Simulation summary

r2SCAN meta-GGA predicts that Hf2Ru5GeB2 [#127] has a mean Bader basin volume V_Bader of Hf of 12.1 Å³, a mean Bader basin volume V_Bader of Ru of 15.8 Å³, a mean Bader basin volume V_Bader of Ge of 13.2 Å³ and a mean Bader basin volume V_Bader of B of 7.6 Å³.